Y₅Ge₃O [P6₃/mcm], substitutional La on the Y site (La_Y) (8-fold site), 1 in 20 by HSE06 (remark: doubtful: it includes the strain energy of another functional's geometry) => substitution energy 0.6 eV
A15 Nb3Si [Pm-3n], Mg substituting for Nb, 1 in 24 by OFR2 (remark: doubtful: it includes the strain energy of another functional's geometry) => substitution energy 0.9 eV
CsHF [C2/m], substitutional K on the Cs site (K_Cs), 1 in 8 by HSE06 => substitution energy 0.0 eV
TaPtCuZn intermetallic [F4̄3m], substitutional Ni on the Pt site (Ni_Pt), 1 in 8 by HSE06 => substitution energy 1.4 eV
mullite-type Bi₂Al₄O₉, substitutional Zr on the Bi site (Zr_Bi), 1 in 4 by WC (remark: doubtful: it includes the strain energy of another functional's geometry) => substitution energy -3.6 eV
PbSe2 [I4/mcm], Bi substituting for Se, 1 in 16 by LDA (remark: doubtful: it includes the strain energy of another functional's geometry) => substitution energy 0.9 eV
Nb₃Au₂ intermetallic [I4/mmm], substitutional Sb on the Au site (Sb_Au), 1 in 10 by SG4 => substitution energy 0.4 eV
CdGa5Al5O16 [Cm], Sn substituting for Ga (site 3 of 4), 1 in 5 by BEEF-vdW (remark: doubtful: it includes the strain energy of another functional's geometry) => substitution energy 2.5 eV
hexagonal ditantalum nitride [P3̄1m], substitutional Sc on the Ta site (Sc_Ta), 1 in 18 by PBEsol => substitution energy -0.8 eV
ordered CdS₀.₂₅Se₀.₇₅ [Pmm2], substitutional Cl on the S site (Cl_S), 1 in 4 by HSE06 (remark: doubtful: it includes the strain energy of another functional's geometry) => substitution energy 0.7 eV
MgYAu₂Zn₂ intermetallic [P3̄m1], substitutional Ga on the Zn site (Ga_Zn), 1 in 12 by r2SCAN+SOC (remark: doubtful: it includes the strain energy of another functional's geometry) => substitution energy -0.2 eV
In4Ga2P3Sb3 [P1], Al substituting for In (site 2 of 2), 1 in 8 by HSE06 (remark: doubtful: it includes the strain energy of another functional's geometry) => substitution energy -0.3 eV
MgNiZn₁₁ intermetallic [P1̄], substitutional Ga on the Zn site (Ga_Zn) (next to 10 Zn), 1 in 22 by LDA (remark: doubtful: it includes the strain energy of another functional's geometry) => substitution energy 0.3 eV
titanium ruthenium antimonide Ti₂Ru₃Sb₂ [R3m], substitutional Pb on the Sb site (Pb_Sb) (11-fold site), 1 in 14 by PET-OMAD-S+D3(BJ) (machine-learned potential) => substitution energy 1.3 eV
monoclinic GaTe [C2/m], Sn substituting for Te (site 3 of 3), 1 in 18 by rVV10 (remark: doubtful) => substitution energy 1.7 eV
TiAl3-type Pd3In [I4/mmm], As substituting for In, 1 in 8 by r2SCAN => substitution energy 1.0 eV
Bi2OS2 [Cmme], P substituting for S (4-fold site), 1 in 12 by rVV10 => substitution energy 2.0 eV
NiAg₁₁Sn₄ intermetallic [Pmm2], substitutional Bi on the Sn site (Bi_Sn) (site 1 of 4), 1 in 8 by r2SCAN => substitution energy 0.2 eV
LaCu₂BiO₂Te₂ [P4mm], substitutional Mg on the Bi site (Mg_Bi), 1 in 4 by PBEsol => substitution energy -2.3 eV
InAl₅N₄P₂ [Cm], substitutional Ge on the Al site (Ge_Al) (site 3 of 5), 1 in 15 by HSE06 (remark: doubtful: it includes the strain energy of another functional's geometry) => substitution energy 2.6 eV
TiMo₃Se₇Te [P1], substitutional Cl on the Se site (Cl_Se) (site 3 of 7), 1 in 14 by r2SCAN+D3(BJ) => substitution energy 0.0 eV
Pt6CuSb [Fm-3m], Bi substituting for Sb, 1 in 4 by r2SCAN => substitution energy 0.9 eV
Chevrel-phase SrMo₆Se₈, substitutional Cr on the Mo site (Cr_Mo), 1 in 12 by PBEsol => substitution energy 0.3 eV
cubic double perovskite strontium aluminum niobate, substitutional Pt on the Nb site (Pt_Nb), 1 in 4 by WC (remark: doubtful: it includes the strain energy of another functional's geometry) => substitution energy 9.3 eV